Calculated properties

Crystal  Theory  Remark  Result
amorphous As32In5Se63  r2SCAN+rVV10  a learned potential made the glass  harmonic specific heat at 100 K 0.223 J g⁻¹ K⁻¹; harmonic specific heat at 150 K 0.264 J g⁻¹ K⁻¹; harmonic specific heat at 200 K 0.283 J g⁻¹ K⁻¹; harmonic specific heat at 250 K 0.293 J g⁻¹ K⁻¹; harmonic specific heat at room temperature 0.299 J g⁻¹ K⁻¹; harmonic specific heat at 400 K 0.305 J g⁻¹ K⁻¹
amorphous Sb33Ge17S50  r2SCAN+rVV10  a learned potential made the glass  harmonic specific heat at 500 K 0.353 J g⁻¹ K⁻¹; harmonic specific heat at 600 K 0.356 J g⁻¹ K⁻¹
a-Si16.5B11.7Al8.4O63.3  r2SCAN+rVV10  a learned potential made the glass; the cells have voids  harmonic specific heat at 500 K 1.04 J g⁻¹ K⁻¹; harmonic specific heat at 600 K 1.12 J g⁻¹ K⁻¹
amorphous germanium-arsenic-tellurium (15 at.% Ge, 16 at.% As and 69 at.% Te)  r2SCAN+rVV10  a learned potential made the glass  harmonic specific heat at 500 K 0.222 J g⁻¹ K⁻¹; harmonic specific heat at 600 K 0.223 J g⁻¹ K⁻¹